First-principles data

Ta10W (space group C2/m) was studied in r2SCAN, where its colour CIELAB (C*) equals 5.
The Mössbauer hyperfine parameters of 197Au in YPd6Au2 (space group P42/mnm, tetragonal) was studied in r2SCAN, where its quadrupole splitting (Au) equals -1.06 mm/s, its field gradient Vzz (Au) equals -9.89 ×10²¹ V/m² and its field gradient's asymmetry (Au) equals 0.29.
Within r²SCAN+rVV10, Ba8RhAu2 (space group C2/m, monoclinic) is found to have a states at the Fermi level of 0.74 per eV per atom.
Within r²SCAN+rVV10, Ga(010) on top of NaF(001) (remark: this method failed a lab check: a work of adhesion's change between two substrates) is found to have a work of separation of 0.27 J/m² and a work of adhesion (at most twice the metal's surface energy) of 0.27 J/m².
Within HSE06 + spin-orbit coupling, Ba2MgP2 (space group Ibam, orthorhombic) is found to have a undoped Seebeck coefficient (b, 600 K) of -51 μV/K and a undoped Seebeck coefficient (c, 600 K) of -226 μV/K.
VCr2C2 (space group Cmcm, orthorhombic) was studied in r²SCAN + spin-orbit coupling, where its magnetic anisotropy constant equals 0.31 MJ/m³ and its magnetic anisotropy energy equals 0.047 meV per magnetic atom.
Zn2MnS3 (space group Cc, monoclinic) was studied in r2SCAN, where its rms displacement at 298 K (Zn, a) equals 0.108 Å, its rms displacement at 298 K (Zn, b) equals 0.107 Å, its rms displacement at 298 K (Zn, c) equals 0.107 Å, its rms displacement at 298 K (Mn, a) equals 0.108 Å, its rms displacement at 298 K (Mn, b) equals 0.107 Å and its rms displacement at 298 K (Mn, c) equals 0.112 Å.
Within r2SCAN, the Mössbauer hyperfine parameters of 193Ir in LiAcIr2Ga2 (space group P-3m1, trigonal) is found to have a quadrupole splitting (Ir) of 1.35 mm/s, a field gradient Vzz (Ir) of 8.77 ×10²¹ V/m² and a field gradient's asymmetry (Ir) of 0.00.
Within r²SCAN with HSE06 band edges, Te on V's site in V2Te2O9 (space group P21/c) (site 4e at -0.0 0.25 0.04, in the growth that favours it most) is found to have a formation energy with Fermi level at valence band top (charge +1) of -1.00 eV, a formation energy with Fermi level at valence band top (charge 0) of 1.34 eV and a formation energy with Fermi level at valence band top (charge -1) of 3.85 eV.
Within HSE06, Na3Tl2CaO6 (space group C2/m, monoclinic) is found to have a calculated band gap of 0.4 eV.
Within r2SCAN, Cs3LiIrO4 (space group C2/c, monoclinic) is found to have a field gradient Vzz (Ir) of 51.6 ×10²¹ V/m² and a field gradient's asymmetry (Ir) of 0.12.
Within r²SCAN + spin-orbit coupling, MnPSe3 (space group C2/m) is found to have an orbital moments (spins along b, Mn) of 0.015 μB and an orbital moments (spins along [1 0 0.01], Mn) of 0.015 μB.